{"formula": "a-InGaZnO4 at a low density of 5.24 g/cm³", "case": "O atom (bonded to 2 In and 1 Ga; 3.81 Å from the defect) at an O vacancy holding one H (charge -1; as H on metal; the missing O was bonded to 1 In, 1 Ga and 1 Zn; nearest metals In at 1.5 Å, Ga at 1.7 Å, Zn at 1.9 Å, Zn at 3.4 Å and Zn at 3.4 Å)", "xc": "DFT-r2SCAN", "remark": "not checked against measurements; a learned potential made the glass; metals trap two of the electrons, and in HSE06 such forms are almost never as stable as charge +1; without the cell's charged background, about 0.2 eV higher per unit of positive charge; with the core hole its sign may differ", "initial-state O 1s binding-energy shift (relative to its element's mean in the defect-free film) [eV]": -0.09, "initial-state O 1s binding-energy shift (relative to the same atom without the defect) [eV]": -0.04}
{"formula": "Ge-I", "case": "substitutional O, net spin moment: 1 μB for charge -1, 0 μB for charge -2", "xc": "DD-r2SCAN", "remark": "it has rearranged away from the named sites; such values missed their lab check", "relaxation energy (charge -1, from the geometry of charge -2) [eV]": 0.12, "Huang Rhys factor (charge -1, from the geometry of charge -2)": 9.6, "effective phonon energy (charge -1, along the -1/-2 configuration coordinate) [meV]": 13, "relaxation energy (charge -2, from the geometry of charge -1) [eV]": 0.12, "Huang Rhys factor (charge -2, from the geometry of charge -1)": 9.6, "effective phonon energy (charge -2, along the -1/-2 configuration coordinate) [meV]": 12}
{"formula": "3C-SiC", "sg": "F-43m, No. 216", "case": "P interstitial, atoms exchanged with reservoirs of the pure elements", "xc": "r2SCAN with HSE06 band edges", "remark": "a lower state may be missing; not checked against measurements", "formation energy with Fermi level in mid gap [eV]": 8.04, "most stable charge with Fermi level in mid gap [e]": 2}
{"formula": "baddeleyite (ZrO2)", "case": "Cl at the O position, charge +1, on the O site with 3 Zr at 2.05 to 2.16 Å, atom: O with 4 Zr at 2.05 to 2.29 Å, 4.4 Å from the defect", "xc": "DFT-r2SCAN", "Bader charge of O (ground state) [e]": -1.34, "change in the Bader charge of O (from the perfect crystal) [e]": 0.02}
{"formula": "hydroxylated α-Al2O3(0001) slab carrying 15.3 bridging OH groups per square nanometer of surface", "case": "C atom (in C10H14IrO4; bonded to H and 2 C; C-C 1.39 to 1.42 Å) of the adsorbed product of the step O-H* + Ir(acac)3 → O-Ir(acac)2* + Hacac, at a coverage of 0.73/nm²", "xc": "HSE06 ΔSCF on r2SCAN+rVV10 geometries", "remark": "its lab check passed, but had no case like this; the product may have lower forms", "core-level C 1s binding energy (from the vacuum level of the adsorbate-free surface, calibrated to one measured line) [eV]": 288.05}
{"formula": "isolated neutral H–Ag atom pair", "case": "lowest-lying state found, measured from the free-atom dissociation limit", "xc": "scalar-relativistic CCSD(T)", "remark": "not checked against measurements", "interaction energy (1.2 Å apart) [eV]": -0.464, "interaction energy (1.3 Å apart) [eV]": -1.499}
{"formula": "gas-phase reaction Zn(NH2)(NMe2) → Zn(NMe2) + NH2", "xc": "PBE0-D3(BJ)", "Zn-N distance to the leaving ligand in the reactant [Å]": 1.797, "total Wiberg-Mayer bond order to the leaving ligand": 0.58, "relaxed force constant of the bond that breaks [N/m]": 308, "Bader charge on the leaving ligand in the reactant [e]": -0.53, "electronic dissociation energy to unrelaxed fragments [kJ/mol]": 363}
{"formula": "aqueous-phase reaction of OH⁻ with SiF3-SiH3 (Si cluster model) that breaks the Si-Si bond", "case": "3 additional explicit water molecules, 1 M etchant, associative mechanism", "xc": "LC-ωPBE-D3(BJ)/SMD//B3LYP-D4", "remark": "this method missed its lab check", "Gibbs energy barrier at 25 °C (largest rise from the reactants or any minimum reached first) [kJ/mol]": 91.6, "log10 of the Eyring rate per bond in s⁻¹ (25 °C, 1 mol/L of etchant)": -3.2}